Computed values

We ran DFT-HSE06 on PbIn₂Br₂I₂ in No. 12 and found that its lattice constant a is 16.34 Å, its lattice constant b is 4.477 Å, its lattice constant c is 8.392 Å, its density is 5.013 g/cm³, its mean distance to the nearest neighbour is 3.184 Å and its β of the conventional cell is 113.4 °.